formula	method	remark	thermochemical reaction threshold ΔE(0 K) [eV]
gas-phase dissociative electron attachment e⁻ + WO2(OEt)2 → WO(OEt)2 + O⁻	r2SCAN-D4//ωB97X-D3(BJ)	not checked against measurements	5.79